Calculated properties

We ran PBEsol on HSE06 geometries on C on Ge's site next to a vacancy of Ge in diamond-cubic Ge in Fd-3m (at the measured lattice, charge -2, spin 1, about Cs symmetry, nucleus: Ge with 4 Ge at 2.46 to 2.52 Å, 4.87 Å from the atom with the most spin, mean of 2 alike) (remark: the isotropic part lacks core polarization) and found that its ⁷³Ge Fermi contact hyperfine interaction is -10.4 MHz and its uniaxial part (A∥ − A_iso)/2 of the Ge-73 hyperfine tensor is -1.31 MHz.
When N on O's site next to N on O's site in rutile GeO2 in P42/mnm (charge +1, spin 1/2, about C1 symmetry, nucleus: Ge with 5 O at 1.86 to 1.94 Å and 1 N at 1.96 Å, 2.74 Å from the atom with the most spin) is calculated with HSE06 (remark: this charge is never the stable one; the isotropic part lacks core polarization), the ⁷³Ge Fermi contact hyperfine interaction is -22.9 MHz and the uniaxial part (A∥ − A_iso)/2 of the Ge-73 hyperfine tensor is -1.36 MHz.